{"compound": "pristine Ir(111)", "system": "surface Ir atom (bonded to 9 Ir, and to B of the adsorbate; 0.1 Å above the adsorbate-free surface's top heavy atom) beside intact adsorbed BCl3, coverage 0.98 × 10¹⁴ cm⁻²", "method": "r²SCAN+rVV10", "remark": "at best metastable, as a reacted form is lower", "shortest bond length Ir-Ir [Å]": 2.70, "longest bond length Ir-Ir [Å]": 2.77, "bond length Ir-B (to the adsorbate) [Å]": 2.12}